Simulation summary

- amorphous In-Ga-Zn oxide (In:Ga:Zn = 3:2:1), O atom (bonded to 3 In and 1 Zn at 2.03 to 2.22 Å), defect-free, quenched sample 5: HSE06 on r2SCAN geometries (remark: such values missed their lab check; a learned potential made the glass) NQCC C_Q for ¹⁷O -2.39 MHz
- an O vacancy near the interface of SiO2 on Si0.75Ge0.25(110) strained to Si, 0.3 Å into the amorphous SiO2 from interface 1, at a site bonded to 2 Si: r2SCAN (remark: one site in one model; one charge is only metastable; includes a wider rearrangement of the stack; the same calculation in HSE06 missed its lab check) ε(0/-1) − E_VBM, Si0.75Ge0.25 2.21 eV, ε(0/-2) − E_VBM, Si0.75Ge0.25 1.46 eV, ε(-1/-2) − E_VBM, Si0.75Ge0.25 0.71 eV
- amorphous 2:1:3 indium-gallium-zinc oxide, Zn atom (neighbours O at 1.89, 1.91 and 1.99 Å; H at 1.81 Å; nearest metal Ga at 2.96 Å; 1.8 Å from the defect) at an O vacancy holding one H (charge +1; as H on metal; the missing O was bonded to 2 In and 2 Zn; nearest metals Zn at 2.0 Å, In at 2.1 Å, In at 2.4 Å, Zn at 2.5 Å and Zn at 3.5 Å): LAK ΔSCF on r2SCAN geometries (remark: not checked against measurements; a learned potential made the glass; without the cell's charged background, about 0.2 eV higher per unit of positive charge) Zn 2p core-level binding energy shift relative to the Zn average in the defect-free film 0.53 eV
- reaction Rh(CH2CHCH2)(CO)2* → Rh(CO)2* + CH2CHCH2* on Si-terminated MnP-type RhSi(011) (axes b < a < c) precovered with 3.8 CH2CHCH2 per nm², in-plane cell area 1.58 nm²: harmonic transition-state theory on optB88-vdW//rev-vdW-DF2 (remark: the same calculation in rev-vdW-DF2 missed its lab check on clean surfaces' barriers; the layer has a lower arrangement that the search missed; the saddle has no imaginary mode on a rigid slab; the surface itself rearranges; any barrier to entering the layer is left out; may be too fast, as any rise to the separated fragments isn't counted) log10 of the probability of reaction per impinging gas molecule at 300 °C, provided the layer does not block it 0.0
- breaking of the In-As bond in a cluster model of InAs, In(OH)2(H2O)-AsH2, on reaction with OH⁻ in the aqueous phase, extra explicit H2O: 6, etchant: 1 mol/L, reaction type: hydrolysis: r2SCAN-D4/SMD//B3LYP-D4 (remark: this method missed its lab check; includes the metal's uptake of water; the metal may hold too few waters) complexation free energy at 25 °C (reactant complex minus separated reactants) -50.4 kJ mol⁻¹, relative Gibbs free energy of TS1 vs. separated reactants (In–As cleavage, 25 °C) 48.1 kJ mol⁻¹, relative Gibbs energy of the intermediate with respect to the separated reactants, with the bond broken and no new group other than water on the metal, at 25 °C 38.2 kJ mol⁻¹, Gibbs free energy of the second transition state (H transfer) relative to the separated reactants at 25 °C 39.2 kJ mol⁻¹, ΔG of the product complex vs. separated reactants (25 °C) 2.9 kJ mol⁻¹
- uncovered (111) face of CoSi2 with a terminal silicon–cobalt–silicon trilayer, surface Co atom (bonded to 7 Si, and to Cl of the adsorbate; 0.5 Å below the adsorbate-free surface's top heavy atom) beside reacted GaCl3 (split into Cl2Ga (on Co and Si) and Cl (on Co and Si)), adsorbate coverage of 0.91 per nm²: r2SCAN ΔSCF on r2SCAN+rVV10 geometries (remark: its lab check passed, but had no case like this; its calibration, in a metal, may not carry over; other products may be lower) E_B(Co 2p3/2) (E_F = 0, calibrated to one experimental line) 778.32 eV
- fluorinated m-ZrO2(-111), F areal density 18.0 × 10¹⁴ cm⁻², reaction Zr(NH2)* + 3 F* → Zr vacancy + ZrF3(NH2)(g) at a top Zr atom (originally bonded to 6 F; already out on the surface, 6.4 Å from its lattice site), reconstructed surface, 1.33 nm² cell: RPBE//r2SCAN+rVV10 (remark: not checked against measurements; includes a rearrangement of the surface; the surface has many rebuilt forms, and lower ones may exist; the surface is metastable, as it has a lower form) ΔE_des of the etch product -0.79 eV
- alpha-aluminum oxide (No. 167), aluminum-site zirconium (ZrAl), uncharged defect with 1 unpaired spin, mean over directions: r2SCAN + T-matrix and Boltzmann transport (remark: this method missed its lab check; leaves out scattering by the defect's spin or reorientation) κ_L at 300 K with 1 × 10¹⁷ defects/cm³ 39.5 W/m-K, lattice thermal conductivity κ_L (300 K, 1e18 defects/cm³) 39.2 W/m-K, κ_lat(300 K) at a defect concentration of 1×10¹⁹ cm⁻³ 37.0 W/m-K, κ_ph (T = 300 K, N_def = 1 × 10²⁰ cm⁻³) 27.2 W/m-K, k_L (300 K, defect conc. 1e21 cm⁻³) 12.6 W/m-K
- protonolysis reaction BCl2OH(g) + H2O(g) → BCl(OH)2(g) + HCl(g): r2SCAN-D4//ωB97X-D3(BJ) (remark: the same calculation in ωB97M-V missed its lab check on activation energies) ΔH‡ (298 K, singlet path, vs. separated reactants) 28.6 kJ mol⁻¹
- hexagonal lanthana, nitrogen–germanium defect pair (NO–GeLa), charge +2, on the O site with 4 La at 2.37 to 2.45 Å, atom: O with 1 N at 1.52 Å and 5 La at 2.65 to 2.90 Å, 1.5 Å from the defect: r2SCAN ΔSCF (remark: such values missed their lab check) O 1s core-level shift relative to the same site in the perfect crystal 2.51 eV, O 1s core-level shift with respect to the site-averaged pristine bulk value 2.25 eV, initial-state component of the oxygen 1s XPS chemical shift, referenced to the same crystallographic site in the defect-free host 2.19 eV, ΔE_B(O 1s) due to final-state effects (vs. the same site in the pristine host) 0.32 eV
- 2H-MoSe2 (P63/mmc) with 6.25% of the Se atoms replaced by Te (2.0×10²¹ cm⁻³), bulk layered material, ordered neutral dopants, lattice constants fixed at pristine r2SCAN+rVV10 values, SOC neglected: HSE06 on r2SCAN+rVV10 geometries (remark: not checked against measurements) energy shift on doping of the lowest component of the split conduction band minimum -0.050 eV, lowest-sublevel spectral weight of the split conduction band minimum (CBM) 85 %, doping-induced shift of the second-lowest level of the split conduction band edge 0.034 eV, spectral weight of the second-lowest level formed by splitting of the conduction band edge E_c 8 %
- elementary step CH3OH* → CH3* + OH* over Mo(110) in the presence of 1.7 preadsorbed C6H6 species per nm², in-plane cell area 1.75 nm²: optB88-vdW//rev-vdW-DF2 (remark: the same calculation in rev-vdW-DF2 missed its lab check on clean surfaces' barriers; the program warned about an electronic state; any barrier to entering the layer is left out) transition-state energy relative to the gas-phase reactant 0.13 eV
- system of one B atom and a single unsupported 1H-WSe2 sheet without defects: rev-vdW-DF2 on r2SCAN+rVV10 geometries (remark: r2SCAN+rVV10 missed the one such barrier measured; bonds of the sheet break open; a lower site may be missing; the top is no saddle, but the path's highest minimum; only between two bound sites, not for getting free; partly strain, at r2SCAN+rVV10's lattice constant) barrier to pass through the sheet from its deepest site 1.18 eV
- monoclinic P21/c Hf0.5Zr0.5O2 with 6.25% cation-site Ho doping and 1.56% of O sites vacant for charge compensation, zero external stress, random alloy modelled by one Hf15Zr15Ho2O63 SQS: PBEsol (remark: not checked against measurements) relative energy (polar Pca2_1 phase = 0) -46.5 meV per formula unit
- rutile titania (No. 136), titanium-site osmium (OsTi), charge -1, spin 1/2, about C2h symmetry, nucleus: Ti with 6 O at 1.87 to 2.05 Å, 2.84 Å from the atom with the most spin, mean of 2 alike: PBEsol on HSE06 geometries (remark: not checked against measurements) C_Q(⁴⁷Ti) 11.7 MHz
- CH3NC* → CH2NC* + H* on the Ni-terminated δ-Ni2Si(100) surface (b < a < c setting) with 15.3 Si/nm² preadsorbed, in-plane cell area 1.05 nm²: optB88-vdW//rev-vdW-DF2 (remark: the same calculation in rev-vdW-DF2 missed its lab check on clean surfaces' barriers; the barrier may be too high, as the path starts above the reactants' lowest state; the surface itself rearranges) reaction barrier measured from the adsorbed reactant 1.10 eV, E_a,rev (from separately adsorbed products) 1.08 eV, ΔE_a,app (covered − clean), with gas-phase reference states 0.29 eV
- amorphous Ga-Zn oxide (Ga:Zn = 1:2), O atom (bonded to 1 Ga and 2 Zn at 1.82 to 2.00 Å), defect-free, quenched sample 6: r2SCAN (remark: such values missed their lab check; a learned potential made the glass) NQCC C_Q for ¹⁷O 4.64 MHz, electric field gradient asymmetry parameter 0.57
- β-Si3N4(10-10) with NH2 and NH coverages of 4.5 and 4.5 nm⁻², band of the symmetric N-H stretch of weakly hydrogen-bonded NH2 bonded to Si (one mode per cell) at the reacting site after the step N-H* + Hf(NMe2)4 → N-Hf(NMe2)3* + HNMe2, in-plane cell area of 1.3 nm²: r2SCAN+rVV10 (remark: not checked against measurements; the product may have lower forms) IR band intensity per simulation cell (electric field along the surface normal) 3.0 km/mol
- hafnium (No. 194), Ru substituting for Hf at the I2 intrinsic stacking fault on (0001): r2SCAN nearest-neighbour distance of Ru at the site closest to the fault plane 2.574 angstrom, nearest-neighbor distance of Ru far from the fault 2.628 angstrom, relaxation volume at a bulk-like site far from the fault plane -8.0 Å³
- diffusion of the Al self-interstitial along the coincidence interface of NiAl(110) with N-terminated wurtzite AlN(000-1), matched at 8:11 surface cells, rotated by 12.4°, AlN strained by 3.7% and -2.7%: r2SCAN (remark: this method missed its lab check; an idealized interface; the defect's lowest form includes an antisite, and might come apart) segregation energy of the defect from the NiAl lattice interior (negative = trapped at the boundary) -5.29 eV
- amorphous HfO2 with 6.7 OH per nm², O atom (bonded to H and C, and to Hf of the surface) of intact adsorbed tBuOH, coverage 0.84 per nm²: PBEsol ΔSCF on r2SCAN+rVV10 geometries (remark: not checked against measurements; one small patch, and a learned potential made the glass) core-level O 1s binding-energy shift (relative to O bonded to H and C in gaseous tBuOH) -0.42 eV
- a-InZnO (In:Zn = 5:1), O atom (neighbours Zn at 2.00 Å (which has 5 O), Zn at 2.02 Å (4 O), Zn at 2.16 Å (5 O), In at 2.18 Å (5 O); 2.75 Å from the defect) at an O vacancy (charge 0; the missing O was bonded to 3 In; nearest metals In at 1.8 Å, In at 1.9 Å, In at 2.2 Å, Zn at 3.4 Å and Zn at 3.5 Å): HSE06 ΔSCF on r2SCAN geometries (remark: not checked against measurements; a learned potential made the glass; it may ionize in a larger cell; includes a lasting rearrangement of the glass) O 1s core-level binding energy shift relative to the O average in the defect-free film -0.25 eV
- amorphous In-Zn oxide (In:Zn = 1:3), O atom (bonded to 4 Zn; 2.61 Å from the defect) at an O vacancy with one H 2.5 Å away (charge -1; as H on metal; the missing O was bonded to 1 In and 3 Zn; the metals nearest to the vacant site are Zn at 1.5 Å, Zn at 1.7 Å, In at 2.1 Å, Zn at 2.1 Å and Zn at 3.1 Å): r2SCAN (remark: not checked against measurements; a learned potential made the glass; it may ionize in a larger cell; metals trap two of the electrons, and in HSE06 such forms are almost never as stable as charge +1; without the cell's charged background, about 0.2 eV higher per unit of positive charge; with the core hole its sign may differ) initial-state chemical shift of the O 1s binding energy from its mean in the defect-free film 0.52 eV, change in the atom's initial-state O 1s binding energy on introducing the defect -0.08 eV
- aqueous conversion of [Ga(CH2N5)(CH3N5)(OH)2(H2O)] (trigonal bipyramidal, singlet, ligand bound by 2 ring N, protonated at ring N) to [Ga(CH3N5)2(OH)3] (trigonal bipyramidal, singlet, ligand bound by 2 ring N, protonated at ring N ×2), balanced by liquid water; ligand, in any protonation state: 5-aminotetrazolate: r2SCAN-D4/SMD//B3LYP-D4 with no outer waters (remark: not checked against measurements) Gibbs energy change under standard-state conditions at 25 °C 0.8 kJ mol⁻¹